Simulation summary

* amorphous InGaZnO4 (a-InGaZnO4), Zn atom (bonded to 4 O; 3.83 Å from the defect) at an O vacancy (charge 0; the missing O was bonded to 1 In, 1 Ga and 2 Zn; nearest metals Zn at 1.5 Å, Ga at 2.0 Å, Zn at 2.3 Å, In at 2.9 Å and Ga at 3.3 Å): r2SCAN (remark: such values missed their lab check; a learned potential made the glass) ⁶⁷Zn quadrupolar coupling constant C_Q 20.0 MHz, ηQ 0.24